Calculated properties

Crystal & Space group & System & Theory & Result \\
\hline
Sn$_3$Se$_2$Te & #71 & (100) slab, 4.4 Å thick layer & DFT-PBEsol & conduction band minimum below the vacuum level 3.6 eV \\
HfZr$_2$N$_3$ & #139 & (001) slab, 6.9 Å thick layer & DFT (LDA) & near-Fermi-level density of states (DOS, window half-width ≈ 0.2 eV) 0.345 states/eV per atom \\
Cd2SeS & Cm & - & Stillinger-Weber (force field) & G$_H$ 36.07 GPa; isotropic Young's modulus in the Voigt–Reuss–Hill (VRH) scheme 89.42 GPa; mixing energy relative to CdSe and CdS in the P63mc structure 3.169 meV per atom; VRH Poisson's ratio 0.239; aggregate compressional wave velocity V$_P$ 4.450 km s⁻¹; polycrystalline transverse sound velocity 2.605 km s⁻¹ \\
CrCo3Si4 & R3 & neutral Co vacancy, 32-atom cell & DFT-PBEsol & average outward relaxation of the first-neighbor shell around the defect -0.037 Å; largest host-atom relaxation distance 0.153 Å \\